DFT results

| Formula | Space group | System | Method | Result |
|---|---|---|---|---|
| ordered Mg0.625Hg0.375(10-11) surface | P6_3/mcm | - | r2SCAN | work function 3.9 eV |
| AlVO4 (aluminum vanadate) | C2/m | - | r2SCAN | G 87 GPa; modulus of elasticity 225 GPa |
| ZnAs2O4 (zinc metaarsenite) | P4_2/mbc | (110) surface | r2SCAN | surface energy γ 0.3 J/m2 |
| bismuth selenide Bi17Se2 | R-3m | - | r2SCAN+rVV10 | G 12 GPa; modulus of elasticity 33 GPa |